Simulation summary

At the r2SCAN level, Ti4N in Pm-3m shows a maximum on-site magnetic moment of 0.69 μB, a magnetisation μ0M of 0.00 T, an absolute DOS spin polarization at EF of 0.00 % and an energy change from FM to the most stable non-FM ordering of -10.6 meV per magnetic atom.
According to PBE0, LiSrHf7O16 in P1 (remark: the magnetic order is undecided) has a maximum on-site magnetic moment of 0.79 μB, a magnetisation μ0M of 0.04 T and an energy change from FM to the most stable non-FM ordering of 0.0 meV per magnetic atom.
According to PBEsol, CrZr31N32 in Pm-3m (remark: the magnetic order is undecided) has a maximum on-site magnetic moment of 1.97 μB, a magnetisation μ0M of 0.03 T, an absolute DOS spin polarization at EF of 4 % and an energy change from FM to the most stable non-FM ordering of -4 meV per magnetic atom.
At the r2SCAN level, CeSiO in R-3m (remark: the magnetic order is undecided) shows a maximum on-site magnetic moment of 0.87 μB, a magnetisation μ0M of 0.00 T, an absolute DOS spin polarization at EF of 0.00 % and an energy change from FM to the most stable non-FM ordering of -3 meV per magnetic atom.
According to r2SCAN, ZnMn2S4 in Fd-3m has a maximum on-site magnetic moment of 3.83 μB, a magnetisation μ0M of 0.72 T, an absolute DOS spin polarization at EF of 100 % and an energy change from FM to the most stable non-FM ordering of 9 meV per magnetic atom.
At the r2SCAN level, CuSn8Ge15O48 in P1 (remark: the magnetic order is undecided) shows a maximum on-site magnetic moment of 1.07 μB, a magnetisation μ0M of 0.04 T and an energy change from FM to the most stable non-FM ordering of 0.0 meV per magnetic atom.
According to r2SCAN, Y4CoCu3 in Pm has a maximum on-site magnetic moment of 1.23 μB, a magnetisation μ0M of 0.00 T, an absolute DOS spin polarization at EF of 0.00 % and an energy change from FM to the most stable non-FM ordering of -20 meV per magnetic atom.
According to r²SCAN+rVV10, Tb2Mg in I4/mmm (remark: 4f moments left out) has a maximum on-site magnetic moment of 0.20 μB, a magnetisation μ0M of 0.10 T and an absolute DOS spin polarization at EF of 13 %.
According to r2SCAN, Ca5VO6 in C2/m has a maximum on-site magnetic moment of 2.26 μB, a magnetisation μ0M of 0.00 T and an energy change from FM to the most stable non-FM ordering of -11 meV per magnetic atom.
According to r2SCAN, LiNb2O4 in Pnnm (remark: the magnetic order is undecided) has a maximum on-site magnetic moment of 0.04 μB, a magnetisation μ0M of 0.03 T and an absolute DOS spin polarization at EF of 45 %.
At the HSE06 level, ZnCoSi2O6 in C2/c (remark: the magnetic order is undecided) shows a maximum on-site magnetic moment of 2.62 μB, a magnetisation μ0M of 0.00 T and an energy change from FM to the most stable non-FM ordering of -1 meV per magnetic atom.
According to r²SCAN+U, cobalt(II) arsenate hydroxide in Pnnm has a maximum on-site magnetic moment of 2.62 μB, a magnetisation μ0M of 0.00 T and an energy change from FM to the most stable non-FM ordering of -12 meV per magnetic atom.